Computed values

Q: What does r2SCAN give for Fe3Co (P2/m)?
A: The average Bader volume of Fe is 11.4 Å^3 and the average Bader volume of Co is 11.8 Å^3.

Q: What does r2SCAN+rVV10 give for Ta2PdSe4S2 (C2/m)?
A: The average Bader volume of Pd is 17.9 Å^3, the average Bader volume of Ta is 12.6 Å^3, the average Bader volume of Se is 26.0 Å^3 and the average Bader volume of S is 23.4 Å^3.

Task: estimate the r2SCAN+rVV10 result for C8H4BrNO3 (Pna2_1).
Answer: average Bader volume of C 8.6 Å^3, average Bader volume of H 5.2 Å^3, average Bader volume of O 16.4 Å^3, average Bader volume of N 13.5 Å^3 and average Bader volume of Br 35.4 Å^3

Task: estimate the r2SCAN result for MnPt4Al3 (R-3m).
Answer: average Bader volume of Mn 10.4 Å^3, average Bader volume of Pt 22.9 Å^3 and average Bader volume of Al 5.1 Å^3

Task: estimate the r2SCAN result for NaSrCd2F8 (Pmmm).
Answer: average Bader volume of Na 8.0 Å^3, average Bader volume of Sr 15.7 Å^3, average Bader volume of Cd 13.6 Å^3 and average Bader volume of F 14.1 Å^3

Q: What does r2SCAN give for YFe5B2 (Immm)?
A: The average Bader volume of Y is 13.8 Å^3, the average Bader volume of Fe is 11.9 Å^3 and the average Bader volume of B is 10.4 Å^3.

Task: estimate the r2SCAN result for La3Pd7Ge4 (C2/m).
Answer: average Bader volume of La 20.5 Å^3, average Bader volume of Pd 19.6 Å^3 and average Bader volume of Ge 17.5 Å^3

Q: What does r2SCAN give for GdOs2GeSi (I4mm)?
A: The average Bader volume of Gd is 16.7 Å^3, the average Bader volume of Os is 21.2 Å^3, the average Bader volume of Ge is 16.2 Å^3 and the average Bader volume of Si is 11.6 Å^3.

Q: What does r2SCAN give for Ba2Ir2Ge2B (C2/m)?
A: The average Bader volume of Ba is 27.2 Å^3, the average Bader volume of Ir is 25.7 Å^3, the average Bader volume of Ge is 23.8 Å^3 and the average Bader volume of B is 11.0 Å^3.

Q: What does r2SCAN give for Mg2Pd4BiSb (R-3m)?
A: The average Bader volume of Mg is 5.9 Å^3, the average Bader volume of Pd is 21.5 Å^3, the average Bader volume of Bi is 23.6 Å^3 and the average Bader volume of Sb is 20.8 Å^3.

Task: estimate the r2SCAN result for AgPdIrO4 (Imma).
Answer: average Bader volume of Ag 18.7 Å^3, average Bader volume of Pd 16.3 Å^3, average Bader volume of Ir 12.0 Å^3 and average Bader volume of O 11.0 Å^3

Task: estimate the r2SCAN result for GaSnO2 (R-3m).
Answer: average Bader volume of Ga 7.4 Å^3, average Bader volume of Sn 20.7 Å^3 and average Bader volume of O 12.5 Å^3